Ba7Bi3S2 [I4/mmm] by optB88-vdW → density of states within about 0.4 eV of the Fermi level 0.417 states/eV per atom
Ta12FeOs3 [I4/mmm] by r2SCAN → density of states within about 0.4 eV of the Fermi level 0.548 states/eV per atom, spin polarisation near the Fermi level 14.51 %, largest spin moment on one atom 1.885 μB
Co6NiTa2Ti2 [P3m1, #156] by LDA → density of states within about 0.4 eV of the Fermi level 0.935 states/eV per atom
Ti3Re8Al [P3m1, #156] by r2SCAN → density of states within about 0.4 eV of the Fermi level 0.749 states/eV per atom
Sc3Zn4Si4 [Immm, #71] by PBEsol → density of states within about 0.4 eV of the Fermi level 0.460 states/eV per atom
In2SnGeTe4 [P1] by TM → density of states within about 0.4 eV of the Fermi level 0.394 states/eV per atom
SrCu2O3 [Pmmn] by OFR2 → density of states within about 0.4 eV of the Fermi level 0.299 states/eV per atom
Ni9BiSb2O3 [P-3m1, #164] by PBEsol → density of states within about 0.4 eV of the Fermi level 0.781 states/eV per atom